We ran r²SCAN+rVV10 on AgCl6KRu (P312) (remark: doubtful: it includes the strain energy of another functional's geometry) and found that its formation energy is -1.06 eV/atom.